First-principles data

r²SCAN gives a random solid solution of Cu2CdSi0.375Ge0.625S4 (space group Pmn21) a ⟨dNN(Si–S)⟩ of 2.15 Å and a ⟨dNN(Ge–S)⟩ of 2.24 Å. r²SCAN predicts that the (100) Pr(SO4)Cl surface (space group P21/c) (outermost layer half a layer of O, subsurface SO, from the bulk band edges) (remark: 4f levels left out) has a conduction band minimum below the vacuum level of 3.48 eV. HSE predicts that a vacancy on the indium sublattice neighboring indium-site tin in indium phosphide (InP) (remark: Sn_In–v_In can rearrange into a lower defect) has a (-1/-2) charge transition level above the VBM of 0.71 eV and a (-1/-2) charge transition level below the CBM of 0.64 eV. r²SCAN predicts that the (101) ThCr2Si2-type PuCo2Si2 surface (outermost layer half a layer of Pu, subsurface Co) has a surface relaxation Δz of the outer Pu atoms (relative to the slab center, outward positive) of -0.10 Å. r2SCAN+U predicts that a neutral Fe vacancy in Ca3Fe2O7 (space group Cmc21) (Fe-rich) has a ΔEf of 6.41 eV. r²SCAN gives a (010) slab of m = 8 monophosphate tungsten bronze W4O10(PO4) (outermost layer WO5 (out of W3O9), subsurface W2O10P2) a workfunction of 7.44 eV. HSE gives the (0001) surface of SrZn2P2 (space group P-3m1) (ending in Zn over P, from the bulk band edges) a conduction band minimum below the vacuum level of 3.31 eV. r2SCAN with HSE06 band edges gives a lithium interstitial defect in alpha-zinc metaphosphate (in the growth that favours it most) (remark: further charges may be stable) an energy of defect formation with the Fermi level at the gap centre of 0.28 eV. HSE predicts that a random alloy of Sc0.7In1.3Si2O7 (space group C2/m) has a computed band-gap energy of 5.26 eV. r²SCAN predicts that the (111) fluorite-type PtIn2 surface (outermost layer In, subsurface Pt) has an azimuthally averaged tensile surface stress of 1.0 N/m. r2SCAN with HSE06 band edges gives arsenic-site tin in Ta4Co5As5 (space group I-4) (site 8g at 0.09 0.21 0.75, in the growth that favours it most) (remark: further charges may be stable) an energy of defect formation with the Fermi level at the gap centre of 0.74 eV. r²SCAN predicts that the (10-11) surface of Li2CeP2 (space group P-3m1) (ending in Li over P) has an azimuthally averaged tensile surface stress of 0.9 N/m. r²SCAN gives the (0001) Mg2Pd3Cu surface (space group P-3m1) (outermost layer Pd, subsurface Mg) a workfunction of 4.15 eV. HSE gives the (100) BiSc3S6 surface (space group P21/m) (outermost layer S, subsurface Sc and S, from the bulk band edges) a conduction band minimum below the vacuum level of 3.68 eV. r²SCAN gives the (101) Gd2BiO2 surface (space group I4/mmm) (outermost layer half a layer of Bi, subsurface O) a surface formation energy of 0.83 J m⁻². r²SCAN predicts that the (110) Magnéli phase V7O13 surface (outermost layer O (out of VO3), subsurface V2O2 (out of V3O4) and VO3) has a workfunction of 5.46 eV.